## orthorhombic PtAu<sub>4</sub> in Immm
DFT (r2SCAN) results
atomic volume: 17 Å^3/atom

## trigonal Mg<sub>2</sub>HgCdTe<sub>4</sub> in P3m1, at the lattice parameters of Mg<sub>2</sub>HgZnTe<sub>4</sub>
HSE06+BSE results
median energy of optical excitations: 4.183 eV

## monoclinic Rb<sub>2</sub>PbHfSe<sub>4</sub> in P2/m
DFT (r2SCAN) results
atomic volume: 30 Å^3/atom

## rhombohedral RbLaSe<sub>2</sub> in R-3m
WC results
orientationally averaged effective hole mass (harmonic average): 0.606 mₑ

## Sr2GeO4 in Fddd
hybrid DFT (HSE06) results
calculated lowest direct bandgap: 5.322 eV

## monoclinic TaNb<sub>3</sub>As<sub>2</sub>P<sub>2</sub> in Cm, (001)-plane biaxial strain: +1.5%
PET-OMat-S+D3(BJ) (machine-learned potential) results
atomic volume: 17 Å^3/atom

## tetragonal NbPt<sub>6</sub>Sn in P4/mmm
rSCAN results
remark: doubtful: it includes the strain energy of another functional's geometry
ΔE<sub>f</sub>: -0.5 eV/atom

## cubic rubidium cadmium fluoride in Pm-3m
hybrid DFT (HSE06) results
atomic volume: 18 Å^3/atom

## cubic LaNi<sub>4</sub>Ag in F-43m
SCAN results
calculated VBM–CBM gap: 0.0 eV

## orthorhombic ordered MgS<sub>0.25</sub>Se<sub>0.75</sub> in Amm2, (001)-plane biaxial strain: +1.2%
DFT (r2SCAN) results
orientationally averaged effective hole mass (harmonic average): 0.696 mₑ
ΔE vs. the undeformed cell: 1.053 meV atom⁻¹
average in-plane stress (σ<sub>xx</sub> + σ<sub>yy</sub>)/2 (tensile > 0): 0.561 GPa

## tetragonal manganese(II) bromide in P4/nbm
DFT (r2SCAN) results
atomic volume: 26 Å^3/atom

## orthorhombic Sc<sub>3</sub>IrGaAl<sub>2</sub>SnGe in Ima2
PET-OMat-S (machine-learned potential) results
Hill-averaged shear modulus G<sub>H</sub>: 52.27 GPa
E<sub>Hill</sub>: 131.8 GPa
Hill-averaged Poisson ratio: 0.261
polycrystalline P-wave velocity: 5.066 km/s
v<sub>t</sub> (polycrystal): 2.880 km/s
Debye temperature from elastic constants: 358.5 K